First-principles data

formula  space group  system  theory  remark  result
diamond cubic Si  Fd-3m  Sb on Si's site next to Se on Si's site, charge 0, spin 1/2, about C3v symmetry, nucleus: Si with 4 Si at 2.36 Å, 5.8 Å from the atom with the most spin, mean of 6 alike  HSE06 hybrid DFT  probably depends on the cell's size  net spin within the atom's Voronoi cell 0.008 electrons; PAW-sphere s spin population of the atom 0.002 electrons; spin-up minus spin-down p occupation in the atom's PAW sphere 0.001 electrons
quartz (SiO$_2$)  P3$_2$21  Sn$_{\mathrm{Si}}$-Al$_{\mathrm{Si}}$, charge 0, spin 1/2, about C1 symmetry, nucleus: Si with 4 O at 1.61 to 1.62 Å, 3.68 Å from the atom with the most spin  r2SCAN on HSE06 geometries  HSE06, which gave the structure, may spread the hole too far  net spin within the atom's Voronoi cell -0.002 electrons
A-type La$_2$O$_3$  -  V$_{\mathrm{O}}$-Zr$_{\mathrm{La}}$, charge -2, spin 3/2, on the O site with 4 La at a mean 2.39 Å, about C3v symmetry, nucleus: La with 7 O at 2.39 to 2.79 Å, 3.87 Å from the atom with the most spin, mean of 3 alike  HSE06 hybrid DFT  -  net spin within the atom's Voronoi cell 0.029 electrons; spin-up minus spin-down p occupation in the atom's PAW sphere 0.001 electrons; integrated d spin density inside the atomic PAW sphere 0.012 electrons; f-electron spin density integrated over the atomic PAW sphere 0.005 electrons
zinc-blende GaP  -  Te$_{\mathrm{P}}$-O$_{\mathrm{P}}$, charge +1, spin 1/2, about C1 symmetry, nucleus: P with 4 Ga at 2.32 to 2.37 Å, 2.37 Å from the atom with the most spin  HSE06 hybrid DFT  this charge is never the stable one  net spin within the atom's Voronoi cell 0.056 electrons; PAW-sphere s spin population of the atom 0.004 electrons; spin-up minus spin-down p occupation in the atom's PAW sphere 0.020 electrons; integrated d spin density inside the atomic PAW sphere 0.004 electrons
alpha-Al2O3  R-3c  Cl on O's site next to F on O's site, charge +1, spin 1/2, about C1 symmetry, nucleus: Al with 4 O at 1.77 to 2.01 Å and 1 Cl at 2.18 Å, 2.56 Å from the atom with the most spin  PBEsol on HSE06 geometries  this charge is never the stable one  net spin within the atom's Voronoi cell 0.212 electrons
4H-SiC  P63mc  Mg on Si's site next to interstitial O, 4H polytype, charge -1, spin 1/2, on the quasi-cubic site of Si, about Cs symmetry, nucleus: Si with 4 C at 1.81 to 1.88 Å, 1.81 Å from the atom with the most spin, mean of 2 alike  r2SCAN on HSE06 geometries  -  net spin within the atom's Voronoi cell 0.004 electrons
baddeleyite-type HfO$_2$  -  V$_{\mathrm{O}}$-S$_{\mathrm{O}}$, charge +1, spin 1/2, on the O site with 3 Hf at a mean 2.08 Å and the O site with 3 Hf at a mean 2.08 Å, about C1 symmetry, nucleus: Hf with 5 O at 2.07 to 2.16 Å and 1 S at 2.37 Å, 3.56 Å from the atom with the most spin  DD-PBE0 on HSE06 geometries  -  net spin within the atom's Voronoi cell 0.123 electrons
Ge-I  -  V$_{\mathrm{Ge}}$-In$_{\mathrm{Ge}}$, at the measured lattice, charge -2, spin 1/2, about C2h symmetry, nucleus: Ge with 3 Ge at 2.45 to 2.50 Å and 1 In at 2.86 Å, with the most spin, mean of 4 alike  DD-PBE0 on HSE06 geometries  probably depends on the cell's size; sensitive to the k-mesh  net spin within the atom's Voronoi cell 0.083 electrons
HfZrO$_4$  Pc  H$_{\mathrm{i}}$-La$_{\mathrm{Zr}}$, polar orthorhombic phase, Hf and Zr in alternate (001) planes, charge -1, spin 1/2, about C1 symmetry, nucleus: Hf with 7 O at 2.06 to 2.23 Å, 3.37 Å from the atom with the most spin  HSE06 hybrid DFT  this charge is never the stable one  net spin within the atom's Voronoi cell 0.021 electrons; PAW-sphere s spin population of the atom 0.001 electrons; integrated d spin density inside the atomic PAW sphere 0.021 electrons
wurtzite GaN  P63mc  Fe on Ga's site next to interstitial N, charge -1, spin 3/2, about Cs symmetry, nucleus: Fe with 5 N at 1.91 to 2.10 Å, part of the defect and with the most spin  DD-PBE0 on HSE06 geometries  -  net spin within the atom's Voronoi cell 2.963 electrons
zinc-blende GaAs  -  point defect Pd$_{\mathrm{Ga}}$, charge -1, spin 1, about C3v symmetry, nucleus: Ga with 4 As at 2.45 to 2.47 Å, 3.95 Å from the atom with the most spin, mean of 6 alike  HSE06 hybrid DFT  the ground state is unsure; sensitive to the k-mesh  net spin within the atom's Voronoi cell 0.024 electrons; PAW-sphere s spin population of the atom 0.003 electrons; spin-up minus spin-down p occupation in the atom's PAW sphere 0.009 electrons; integrated d spin density inside the atomic PAW sphere 0.007 electrons
monoclinic ZrO$_2$  P2$_1$/c  point defect Mn$_{\mathrm{Zr}}$, charge 0, spin 3/2, about C1 symmetry, nucleus: Zr with 7 O at 2.06 to 2.28 Å, 3.3 Å from the atom with the most spin  DD-PBE0 on HSE06 geometries  -  net spin within the atom's Voronoi cell 0.005 electrons
hexagonal BN  -  N$_{\mathrm{B}}$-Be$_{\mathrm{B}}$, at the measured lattice, charge 0, spin 1/2, about Cs symmetry, nucleus: N with 3 B at 1.43 to 1.44 Å, 2.89 Å from the atom with the most spin  r2SCAN on HSE06 geometries  -  net spin within the atom's Voronoi cell 0.032 electrons
zinc-blende SiGe  F-43m  Mn on Si's site, an ordered alloy, charge +1, spin 1, about Td symmetry, nucleus: Ge with 3 Si at 2.39 Å and 1 Mn at 2.51 Å, 2.51 Å from the atom with the most spin, mean of 4 alike  HSE06 hybrid DFT  may be spin-contaminated  net spin within the atom's Voronoi cell -0.225 electrons; PAW-sphere s spin population of the atom -0.014 electrons; spin-up minus spin-down p occupation in the atom's PAW sphere -0.150 electrons; integrated d spin density inside the atomic PAW sphere 0.002 electrons
rutile SnO$_2$  -  H$_{\mathrm{i}}$-Ga$_{\mathrm{Sn}}$, charge +1, spin 1/2, about C1 symmetry, nucleus: Sn with 6 O at 2.06 to 2.07 Å, 4.77 Å from the atom with the most spin  r2SCAN on HSE06 geometries  -  net spin within the atom's Voronoi cell 0.000 electrons
zircon-type HfSiO$_4$  -  Si$_{\mathrm{Hf}}$-N$_{\mathrm{O}}$, charge 0, spin 1/2, about Cs symmetry, nucleus: Si with 3 O at 1.63 to 1.64 Å and 1 N at 1.78 Å, 1.78 Å from the atom with the most spin  PBEsol on HSE06 geometries  -  net spin within the atom's Voronoi cell 0.013 electrons
beta-Si$_3$N$_4$  -  Si$_{\mathrm{N}}$-C$_{\mathrm{N}}$, charge +1, spin 1/2, on the N site with 3 Si at a mean 1.73 Å and the N site with 3 Si at a mean 1.73 Å, about C1 symmetry, nucleus: Si with 3 N at 1.71 to 1.72 Å and 1 Si at 2.21 Å, 2.21 Å from the atom with the most spin  HSE06 hybrid DFT  this charge is never the stable one  net spin within the atom's Voronoi cell 0.031 electrons; PAW-sphere s spin population of the atom 0.002 electrons; spin-up minus spin-down p occupation in the atom's PAW sphere 0.011 electrons; integrated d spin density inside the atomic PAW sphere 0.005 electrons
wurtzite AlN  P6$_3$mc  point defect Sb$_{\mathrm{N}}$, charge -1, spin 1/2, about Cs symmetry, nucleus: Al with 4 N at 1.86 to 1.90 Å, 4.92 Å from the atom with the most spin, mean of 2 alike  PBEsol on HSE06 geometries  -  net spin within the atom's Voronoi cell 0.012 electrons
ZrSiO$_4$  I4$_1$/amd  H$_{\mathrm{i}}$-Al$_{\mathrm{Si}}$, charge +1, spin 1/2, about C1 symmetry, nucleus: Si with 4 O at 1.62 to 1.63 Å, 3.44 Å from the atom with the most spin  r2SCAN on HSE06 geometries  -  net spin within the atom's Voronoi cell -0.001 electrons